First-principles data

At the r2SCAN level, interstitial O in amorphous In-Ga-Zn-O with an In:Ga:Zn atomic ratio of 1:1:2 (charge -2, as an oxide ion, with O bonded to Ga at 1.96 Å, Zn at 1.96 Å, In at 2.10 Å, Zn at 2.37 Å) (remark: a learned potential made the glass) shows a highest harmonic wavenumber of the defect with the host atoms frozen of 546 cm^-1 and a net Bader charge of that oxygen atom of -1.30 e.
According to r2SCAN, nitrogen incorporated in place of oxygen in an amorphous In-Zn-O network (In-to-Zn ratio of 5 to 1) (net defect charge -1, nitrogen as nitride, bound to zinc at 1.94 Å and to three indium atoms at 2.15, 2.17 and 2.18 Å) (remark: a learned potential made the glass; in a larger cell the conduction band may take its electrons) has a highest harmonic wavenumber of the defect with the host atoms frozen of 594 cm^-1 and a net Bader charge of that nitrogen atom of -1.52 e.
According to r2SCAN, chlorine substituting for oxygen in amorphous Ga2O3 (charge +1, as a chloride ion, with Cl bonded to Ga at 2.37 Å, Ga at 2.66 Å, Ga at 2.68 Å) (remark: a learned potential made the glass; a lower form of another sort isn't counted) has a highest harmonic wavenumber of the defect with the host atoms frozen of 264 cm^-1 and a net Bader charge of that chlorine atom of -0.67 e.
According to r2SCAN, F on O's site in amorphous In-Ga-Zn oxide (In:Ga:Zn = 5:1:3) (charge +1, as a fluoride ion, with F bonded to Zn at 2.01 Å, Zn at 2.24 Å, In at 2.33 Å, In at 2.43 Å) (remark: a learned potential made the glass) has a highest harmonic wavenumber of the defect with the host atoms frozen of 366 cm^-1 and a net Bader charge of that fluorine atom of -0.81 e.
At the r2SCAN level, chlorine incorporated in place of oxygen in an amorphous In-Zn-O network (In-to-Zn ratio of 1 to 3) (charge +1, as a chloride ion, with Cl bonded to Zn at 2.32 Å, Zn at 2.45 Å, Zn at 2.54 Å) (remark: a learned potential made the glass) shows a highest harmonic wavenumber of the defect with the host atoms frozen of 251 cm^-1 and a net Bader charge of that chlorine atom of -0.66 e.
At the r2SCAN level, N on O's site in amorphous InGaZnO4 (cooled at 3 K/ps) (charge -1, as a nitride ion, with N bonded to In at 2.07 Å, In at 2.08 Å, In at 2.09 Å, Zn at 2.40 Å) (remark: a learned potential made the glass) shows a highest harmonic wavenumber of the defect with the host atoms frozen of 670 cm^-1 and a net Bader charge of that nitrogen atom of -1.50 e.
At the r2SCAN level, a water molecule taken up intact or as two OH groups by an amorphous oxide of indium, gallium and zinc in the atomic ratio 1:3:6 (charge 0, as two hydroxyls, with O bonded to Zn at 2.02 Å, Zn at 2.12 Å, In at 2.28 Å, and O bonded to Zn at 1.97 Å, Ga at 1.99 Å) (remark: a learned potential made the glass) shows a highest harmonic wavenumber of the defect with the host atoms frozen of 3608 cm^-1 and a ⟨q_Bader⟩ of those O atoms of -1.29 e.
At the r2SCAN level, interstitial F in amorphous In-Ga-Zn-O with an In:Ga:Zn atomic ratio of 10:1:1 (-1 charge state, F as fluoride coordinated to three In atoms at 2.19, 2.28 and 2.32 Å) (remark: a learned potential made the glass) shows a highest harmonic wavenumber of the defect with the host atoms frozen of 360 cm^-1 and a net Bader charge of that fluorine atom of -0.81 e.
At the r2SCAN level, one added water molecule (whole or as two hydroxyls) in amorphous In-Ga-Zn oxide (In:Ga:Zn = 5:1:6) (charge 0, as two hydroxyls, with O bonded to In at 2.16 Å, In at 2.23 Å, Zn at 2.42 Å, and O bonded to In at 2.17 Å, Zn at 2.19 Å, In at 2.25 Å) (remark: a learned potential made the glass) shows a highest harmonic wavenumber of the defect with the host atoms frozen of 3526 cm^-1 and a ⟨q_Bader⟩ of those O atoms of -1.28 e.
At the r2SCAN level, F on O's site in amorphous In-Ga-Zn oxide (In:Ga:Zn = 1:2:1) (charge -1, as a fluoride ion, with two electrons trapped near it, with F bonded to Ga at 1.82 Å, In at 2.56 Å) (remark: a learned potential made the glass; in a larger cell the conduction band may take its electrons) shows a highest harmonic wavenumber of the defect with the host atoms frozen of 496 cm^-1 and a net Bader charge of that fluorine atom of -0.80 e.
According to r2SCAN, a water molecule taken up intact or as two OH groups by an amorphous oxide of indium, gallium and zinc in the atomic ratio 2:3:1 (charge 0, as two hydroxyls, with O bonded to Ga at 2.03 Å, In at 2.29 Å, In at 2.57 Å, and O bonded to Zn at 2.08 Å, In at 2.16 Å, Ga at 2.28 Å) (remark: a learned potential made the glass) has a highest harmonic wavenumber of the defect with the host atoms frozen of 3462 cm^-1 and a ⟨q_Bader⟩ of those O atoms of -1.28 e.
According to r2SCAN, one Cl atom replacing one O atom in amorphous In-Ga-Zn oxide (In:Ga:Zn atomic ratio 3:1:1) (charge -1, as a chloride ion, with two electrons trapped near it, with Cl bonded to Ga at 2.37 Å, Ga at 2.49 Å, In at 2.76 Å) (remark: a learned potential made the glass; in a larger cell the conduction band may take its electrons) has a highest harmonic wavenumber of the defect with the host atoms frozen of 241 cm^-1 and a net Bader charge of that chlorine atom of -0.67 e.
According to r2SCAN, interstitial F in non-crystalline In2O3 (Q = -1, fluoride ion, CN = 2, r(In–F) = 2.22/2.24 Å) (remark: a learned potential made the glass) has a highest harmonic wavenumber of the defect with the host atoms frozen of 353 cm^-1 and a net Bader charge of that fluorine atom of -0.82 e.
At the r2SCAN level, fluorine incorporated in place of oxygen in an amorphous Ga-Zn-O network (Ga-to-Zn ratio of 5 to 1) (Q = +1, fluoride ion, CN = 2, r(Ga–F) = 1.80/1.98 Å) (remark: a learned potential made the glass) shows a highest harmonic wavenumber of the defect with the host atoms frozen of 592 cm^-1 and a net Bader charge of that fluorine atom of -0.78 e.
At the r2SCAN level, nitrogen incorporated in place of oxygen in an amorphous In-Zn-O network (In-to-Zn ratio of 2 to 1) (charge -1, as a nitride ion, with N bonded to In at 2.08 Å, In at 2.15 Å, In at 2.17 Å, In at 2.21 Å) (remark: a learned potential made the glass) shows a highest harmonic wavenumber of the defect with the host atoms frozen of 669 cm^-1 and a net Bader charge of that nitrogen atom of -1.52 e.
According to r2SCAN, one F atom replacing one O atom in amorphous In-Ga-Zn oxide (In:Ga:Zn atomic ratio 2:2:1) (total charge +1, fluoride configuration, F forming a 1.94 Å bond to Ga and a 2.17 Å bond to In) (remark: a learned potential made the glass) has a highest harmonic wavenumber of the defect with the host atoms frozen of 395 cm^-1 and a net Bader charge of that fluorine atom of -0.79 e.